With r2SCAN+rVV10//rev-vdW-DF2, we obtain for the elementary step CF2C(O)CHC(CF3)O* + * → CF3C(O)CHC(CF)O* + F* on Ru(0001) (remark: not checked against measurements) a reaction energy with each species adsorbed separately of -0.55 eV.
With optB88-vdW//rev-vdW-DF2, we obtain for the surface reaction SiI_ads + H_ads → HI_ads + Si_ads on Mo(110) (remark: not checked against measurements) a reaction energy with each species adsorbed separately of 1.18 eV.